Calculated properties

We ran r²SCAN with a full core hole on an O atom (neighbours Zn at 1.85 Å (which has 3 O), Zn at 1.94 Å (4 O), Zn at 1.95 Å (4 O)) in amorphous ternary oxide containing gallium and zinc in a mole ratio of 1 to 5 (defect-free, melt-quenched sample 1, broadened by 1 eV, energy scale aligned to the experimental peak of ZnO) (remark: not checked against measurements; a learned potential made the glass) and found that its absolute height of the 1st of 5 peaks in the oxygen K-edge absorption spectrum is 1.02 Mb, its O K-edge absorption cross section at the 2nd of 5 peaks is 0.57 Mb, its oxygen K-edge X-ray absorption cross section at peak 3 of 5 is 0.59 Mb, its σ_abs at the 4th of 5 O K-edge maxima is 0.47 Mb and its σ_abs at the 5th of 5 O K-edge maxima is 0.39 Mb.
We ran r²SCAN with a full core hole on an O atom (neighbours Ga at 1.84 Å (which has 4 O), Zn at 1.92 Å (5 O), Zn at 2.02 Å (4 O), Zn at 2.18 Å (4 O)) in amorphous ternary oxide containing gallium and zinc in a mole ratio of 2 to 1 (defect-free, melt-quenched sample 6, broadened by 1 eV, energy scale aligned to the experimental peak of ZnO) (remark: not checked against measurements; a learned potential made the glass) and found that its absolute height of the 1st of 5 peaks in the oxygen K-edge absorption spectrum is 1.05 Mb, its O K-edge absorption cross section at the 2nd of 5 peaks is 0.83 Mb, its oxygen K-edge X-ray absorption cross section at peak 3 of 5 is 0.82 Mb, its σ_abs at the 4th of 5 O K-edge maxima is 0.57 Mb and its σ_abs at the 5th of 5 O K-edge maxima is 0.40 Mb.
We ran r²SCAN with a full core hole on an O atom (neighbours Ga at 1.87 Å (which has 4 O), In at 2.18 Å (5 O), In at 2.26 Å (3 O), In at 2.34 Å (6 O); 2.45 Å from the defect) at an O vacancy (charge 0; the missing O was bonded to 2 In and 1 Ga; nearest metals In at 1.4 Å, Ga at 1.8 Å, In at 2.9 Å, In at 3.3 Å and Zn at 3.5 Å) in amorphous InGaZnO_x (In/Ga/Zn molar ratio 3/1/1) (smeared by 1 eV, energy axis anchored to the peak position measured for ZnO) (remark: not checked against measurements; a learned potential made the glass; includes a lasting rearrangement of the glass) and found that its absolute height of the 1st of 5 peaks in the oxygen K-edge absorption spectrum is 1.06 Mb, its O K-edge absorption cross section at the 2nd of 5 peaks is 0.64 Mb, its oxygen K-edge X-ray absorption cross section at peak 3 of 5 is 0.81 Mb, its σ_abs at the 4th of 5 O K-edge maxima is 0.46 Mb and its σ_abs at the 5th of 5 O K-edge maxima is 0.44 Mb.
When an O atom (neighbours Ga at 1.84 Å (which has 4 O), Ga at 1.84 Å (4 O), Ga at 1.89 Å (5 O)) in amorphous ternary oxide containing indium and gallium in a mole ratio of 1 to 2 (defect-free, melt-quenched sample 3, broadened by 1 eV, energy scale aligned to the experimental peak of ZnO) is calculated with r²SCAN with half a core hole (remark: not checked against measurements; a learned potential made the glass), the absolute height of the 1st of 2 peaks in the oxygen K-edge absorption spectrum is 1.37 Mb and the O K-edge absorption cross section at the 2nd of 2 peaks is 0.41 Mb.
We ran r²SCAN with a full core hole on an O atom (neighbours Ga at 1.81 Å (which has 4 O), Zn at 1.88 Å (3 O), Zn at 1.96 Å (4 O)) in amorphous ternary oxide containing gallium and zinc in a mole ratio of 5 to 1 (defect-free, melt-quenched sample 6, broadened by 1 eV, energy scale aligned to the experimental peak of ZnO) (remark: not checked against measurements; a learned potential made the glass) and found that its absolute height of the 1st of 4 peaks in the oxygen K-edge absorption spectrum is 0.93 Mb, its O K-edge absorption cross section at the 2nd of 4 peaks is 1.13 Mb, its oxygen K-edge X-ray absorption cross section at peak 3 of 4 is 0.69 Mb and its σ_abs at the 4th of 4 O K-edge maxima is 0.38 Mb.
We ran r²SCAN with a full core hole on an O atom (neighbours Zn at 1.99 Å (which has 3 O), Ga at 1.99 Å (5 O), Ga at 2.05 Å (5 O), In at 2.20 Å (6 O); 2.74 Å from the defect) at an O vacancy (charge 0; the missing O was bonded to 1 Ga and 2 Zn; nearest metals Ga at 1.5 Å, Zn at 1.7 Å, Zn at 1.9 Å, Ga at 2.7 Å and Ga at 2.7 Å) in a-InGaZnO4 (cooling rate 270 K/ps) (smeared by 1 eV, energy axis anchored to the peak position measured for ZnO) (remark: not checked against measurements; a learned potential made the glass; includes a lasting rearrangement of the glass) and found that its absolute height of the 1st of 4 peaks in the oxygen K-edge absorption spectrum is 1.49 Mb, its O K-edge absorption cross section at the 2nd of 4 peaks is 0.69 Mb, its oxygen K-edge X-ray absorption cross section at peak 3 of 4 is 0.49 Mb and its σ_abs at the 4th of 4 O K-edge maxima is 0.31 Mb.
We ran LAK with a full core hole on r²SCAN geometries on an O atom (of a hydroxyl; neighbours In at 2.23 Å (which has 5 O), In at 2.31 Å (5 O), In at 2.38 Å (5 O); H at 0.980 Å; 0.98 Å from the defect) at interstitial H (charge +1; as a hydroxyl; nearest metals In at 2.6 Å, In at 2.7 Å, In at 2.8 Å, In at 2.9 Å and In at 2.9 Å) in amorphous In2O3 (a-In2O3) (smeared by 1 eV, energy axis anchored to the peak position measured for ZnO) (remark: not checked against measurements; a learned potential made the glass) and found that its absolute height of the 1st of 2 peaks in the oxygen K-edge absorption spectrum is 1.07 Mb and its O K-edge absorption cross section at the 2nd of 2 peaks is 0.97 Mb.
When an O atom (neighbours Ga at 1.89 Å (which has 4 O), Ga at 1.89 Å (4 O), In at 2.27 Å (5 O), Zn at 2.43 Å (5 O)) in amorphous InGaZnO_x (In/Ga/Zn molar ratio 1/4/1) (defect-free, melt-quenched sample 2, broadened by 1 eV, energy scale aligned to the experimental peak of ZnO) is calculated with r²SCAN with half a core hole (remark: not checked against measurements; a learned potential made the glass), the absolute height of the 1st of 3 peaks in the oxygen K-edge absorption spectrum is 1.31 Mb, the O K-edge absorption cross section at the 2nd of 3 peaks is 1.24 Mb and the oxygen K-edge X-ray absorption cross section at peak 3 of 3 is 0.69 Mb.
We ran r²SCAN with half a core hole on an O atom (neighbours Ga at 2.00 Å (which has 5 O), In at 2.08 Å (6 O), Ga at 2.14 Å (6 O), In at 2.19 Å (6 O)) in amorphous ternary oxide containing indium and gallium in a mole ratio of 2 to 1 (defect-free, melt-quenched sample 2, broadened by 1 eV, energy scale aligned to the experimental peak of ZnO) (remark: not checked against measurements; a learned potential made the glass) and found that its absolute height of the 1st of 2 peaks in the oxygen K-edge absorption spectrum is 1.16 Mb and its O K-edge absorption cross section at the 2nd of 2 peaks is 0.81 Mb.
We ran LAK with a full core hole on r²SCAN geometries on an O atom (neighbours Ga at 1.85 Å (which has 4 O), Ga at 1.91 Å (4 O), Zn at 2.11 Å (4 O); 1.55 Å from the defect) at an O vacancy (charge +2; the missing O was bonded to 2 Ga and 2 Zn; nearest metals Ga at 1.8 Å, Ga at 2.0 Å, Zn at 2.1 Å, Zn at 2.6 Å and Zn at 3.4 Å) in amorphous ternary oxide containing gallium and zinc in a mole ratio of 1 to 1 (smeared by 1 eV, energy axis anchored to the peak position measured for ZnO) (remark: not checked against measurements; a learned potential made the glass) and found that its absolute height of the 1st of 2 peaks in the oxygen K-edge absorption spectrum is 1.28 Mb and its O K-edge absorption cross section at the 2nd of 2 peaks is 0.52 Mb.
We ran LAK with a full core hole on r²SCAN geometries on an O atom (neighbours Ga at 1.91 Å (which has 4 O), Zn at 2.00 Å (4 O), Zn at 2.00 Å (4 O), Zn at 2.04 Å (4 O)) in amorphous ternary oxide containing gallium and zinc in a mole ratio of 1 to 2 (defect-free, melt-quenched sample 5, broadened by 1 eV, energy scale aligned to the experimental peak of ZnO) (remark: not checked against measurements; a learned potential made the glass) and found that its absolute height of the 1st of 2 peaks in the oxygen K-edge absorption spectrum is 1.15 Mb and its O K-edge absorption cross section at the 2nd of 2 peaks is 0.89 Mb.
We ran r²SCAN with half a core hole on an O atom (neighbours In at 2.09 Å (which has 5 O), In at 2.10 Å (5 O), Zn at 2.11 Å (5 O), In at 2.20 Å (5 O)) in amorphous ternary oxide containing indium and zinc in a mole ratio of 2 to 1 (defect-free, melt-quenched sample 3, broadened by 1 eV, energy scale aligned to the experimental peak of ZnO) (remark: not checked against measurements; a learned potential made the glass) and found that its absolute height of the 1st of 2 peaks in the oxygen K-edge absorption spectrum is 0.91 Mb and its O K-edge absorption cross section at the 2nd of 2 peaks is 1.36 Mb.
We ran LAK with a full core hole on r²SCAN geometries on an O atom (of a hydroxyl; neighbours Zn at 1.91 Å (which has 4 O), Zn at 2.01 Å (4 O), Zn at 2.09 Å (5 O); H at 0.993 Å; 0.99 Å from the defect) at interstitial H (charge +1; as a hydroxyl; nearest metals Ga at 2.3 Å, Zn at 2.4 Å, Zn at 2.4 Å, Ga at 2.7 Å and Zn at 2.7 Å) in amorphous InGaZnO_x (In/Ga/Zn molar ratio 1/3/2) (smeared by 1 eV, energy axis anchored to the peak position measured for ZnO) (remark: not checked against measurements; a learned potential made the glass) and found that its absolute height of the 1st of 2 peaks in the oxygen K-edge absorption spectrum is 1.26 Mb and its O K-edge absorption cross section at the 2nd of 2 peaks is 0.34 Mb.
We ran r²SCAN with a full core hole on an O atom (neighbours Ga at 1.86 Å (which has 4 O), In at 2.23 Å (5 O), In at 2.26 Å (6 O), In at 2.59 Å (6 O); 2.4 Å from the defect) at an O vacancy (charge +2; the missing O was bonded to 3 In and 1 Ga; nearest metals In at 1.9 Å, In at 2.2 Å, Ga at 2.4 Å, In at 2.6 Å and In at 3.3 Å) in amorphous ternary oxide containing indium and gallium in a mole ratio of 3 to 1 (smeared by 1 eV, energy axis anchored to the peak position measured for ZnO) (remark: not checked against measurements; a learned potential made the glass) and found that its absolute height of the 1st of 3 peaks in the oxygen K-edge absorption spectrum is 1.33 Mb, its O K-edge absorption cross section at the 2nd of 3 peaks is 0.73 Mb and its oxygen K-edge X-ray absorption cross section at peak 3 of 3 is 0.36 Mb.
When an O atom (neighbours Zn at 1.90 Å (which has 4 O), Zn at 1.93 Å (4 O), In at 2.11 Å (6 O)) in amorphous InGaZnO_x (In/Ga/Zn molar ratio 2/1/3) (defect-free, melt-quenched sample 4, broadened by 1 eV, energy scale aligned to the experimental peak of ZnO) is calculated with r²SCAN with a full core hole (remark: not checked against measurements; a learned potential made the glass), the absolute height of the 1st of 3 peaks in the oxygen K-edge absorption spectrum is 0.84 Mb, the O K-edge absorption cross section at the 2nd of 3 peaks is 0.98 Mb and the oxygen K-edge X-ray absorption cross section at peak 3 of 3 is 0.34 Mb.
We ran LAK with a full core hole on r²SCAN geometries on an O atom (neighbours Zn at 1.88 Å (which has 4 O), Zn at 1.90 Å (4 O), Zn at 1.94 Å (4 O)) in amorphous ternary oxide containing indium and zinc in a mole ratio of 1 to 5 (defect-free, melt-quenched sample 6, broadened by 1 eV, energy scale aligned to the experimental peak of ZnO) (remark: not checked against measurements; a learned potential made the glass) and found that its absolute height of the 1st of 3 peaks in the oxygen K-edge absorption spectrum is 0.93 Mb, its O K-edge absorption cross section at the 2nd of 3 peaks is 0.57 Mb and its oxygen K-edge X-ray absorption cross section at peak 3 of 3 is 0.55 Mb.
When an O atom (neighbours Ga at 1.85 Å (which has 4 O), In at 2.05 Å (5 O), In at 2.12 Å (6 O)) in amorphous In-Ga-Zn oxide (In:Ga:Zn = 3:2:1) (defect-free, quenched sample 4, 1 eV broadening, energy scale calibrated to ZnO's measured peak) is calculated with r²SCAN with half a core hole (remark: not checked against measurements; a learned potential made the glass), the absolute height of the 1st of 3 peaks in the oxygen K-edge absorption spectrum is 0.78 Mb, the O K-edge absorption cross section at the 2nd of 3 peaks is 0.92 Mb and the oxygen K-edge X-ray absorption cross section at peak 3 of 3 is 1.07 Mb.
When an O atom (neighbours Zn at 2.03 Å (which has 5 O), In at 2.06 Å (5 O), In at 2.14 Å (5 O), In at 2.34 Å (6 O)) in amorphous InGaZnO_x (In/Ga/Zn molar ratio 5/1/6) (defect-free, melt-quenched sample 5, broadened by 1 eV, energy scale aligned to the experimental peak of ZnO) is calculated with r²SCAN with a full core hole (remark: not checked against measurements; a learned potential made the glass), the absolute height of the 1st of 3 peaks in the oxygen K-edge absorption spectrum is 1.06 Mb, the O K-edge absorption cross section at the 2nd of 3 peaks is 0.79 Mb and the oxygen K-edge X-ray absorption cross section at peak 3 of 3 is 0.36 Mb.
When an O atom (neighbours Ga at 1.95 Å (which has 5 O), Zn at 1.99 Å (4 O), In at 2.13 Å (6 O); 3.48 Å from the defect) at an O vacancy (charge 0; the missing O was bonded to 1 In and 2 Ga; nearest metals In at 1.4 Å, Ga at 2.0 Å, Ga at 2.5 Å, Zn at 3.5 Å and Ga at 3.5 Å) in amorphous In-Ga-Zn oxide (In:Ga:Zn = 2:3:1) (1 eV broadening, energy scale calibrated to ZnO's measured peak) is calculated with r²SCAN with a full core hole (remark: not checked against measurements; a learned potential made the glass), the absolute height of the 1st of 2 peaks in the oxygen K-edge absorption spectrum is 1.35 Mb and the O K-edge absorption cross section at the 2nd of 2 peaks is 0.52 Mb.
We ran r²SCAN with a full core hole on an O atom (neighbours Ga at 1.94 Å (which has 5 O), In at 2.11 Å (5 O), In at 2.13 Å (5 O)) in amorphous InGaZnO_x (In/Ga/Zn molar ratio 4/1/1) (defect-free, melt-quenched sample 5, broadened by 1 eV, energy scale aligned to the experimental peak of ZnO) (remark: not checked against measurements; a learned potential made the glass) and found that its absolute height of the 1st of 5 peaks in the oxygen K-edge absorption spectrum is 0.70 Mb, its O K-edge absorption cross section at the 2nd of 5 peaks is 0.78 Mb, its oxygen K-edge X-ray absorption cross section at peak 3 of 5 is 0.63 Mb, its σ_abs at the 4th of 5 O K-edge maxima is 0.74 Mb and its σ_abs at the 5th of 5 O K-edge maxima is 0.39 Mb.
We ran r²SCAN with half a core hole on an O atom (neighbours Zn at 1.89 Å (which has 4 O), Zn at 1.91 Å (4 O), In at 2.03 Å (6 O)) in amorphous In-Ga-Zn oxide (In:Ga:Zn = 1:1:2) (defect-free, quenched sample 5, 1 eV broadening, energy scale calibrated to ZnO's measured peak) (remark: not checked against measurements; a learned potential made the glass) and found that its absolute height of the 1st of 6 peaks in the oxygen K-edge absorption spectrum is 0.99 Mb, its O K-edge absorption cross section at the 2nd of 6 peaks is 0.86 Mb, its oxygen K-edge X-ray absorption cross section at peak 3 of 6 is 0.80 Mb, its σ_abs at the 4th of 6 O K-edge maxima is 0.71 Mb, its σ_abs at the 5th of 6 O K-edge maxima is 0.56 Mb and its σ_abs at the 6th of 6 O K-edge maxima is 0.53 Mb.
We ran r²SCAN with half a core hole on an O atom (of a hydroxyl; neighbours Ga at 1.87 Å (which has 5 O), In at 2.19 Å (5 O); H at 0.978 Å; 0.98 Å from the defect) at interstitial H (charge +1; as a hydroxyl; nearest metals Ga at 2.4 Å, Ga at 2.5 Å, In at 2.7 Å, Ga at 2.8 Å and Ga at 3.0 Å) in amorphous In-Ga oxide (In:Ga = 1:5) (1 eV broadening, energy scale calibrated to ZnO's measured peak) (remark: not checked against measurements; a learned potential made the glass) and found that its O K-edge peak absorption cross section (single peak) is 1.71 Mb.
When an O atom (neighbours In at 2.08 Å (which has 6 O), In at 2.22 Å (6 O), Zn at 2.25 Å (5 O), In at 2.27 Å (6 O)) in amorphous In-Zn oxide (In:Zn = 5:1) (defect-free, quenched sample 2, 1 eV broadening, energy scale calibrated to ZnO's measured peak) is calculated with r²SCAN with half a core hole (remark: not checked against measurements; a learned potential made the glass), the absolute height of the 1st of 5 peaks in the oxygen K-edge absorption spectrum is 0.98 Mb, the O K-edge absorption cross section at the 2nd of 5 peaks is 0.66 Mb, the oxygen K-edge X-ray absorption cross section at peak 3 of 5 is 0.76 Mb, the σ_abs at the 4th of 5 O K-edge maxima is 1.08 Mb and the σ_abs at the 5th of 5 O K-edge maxima is 0.46 Mb.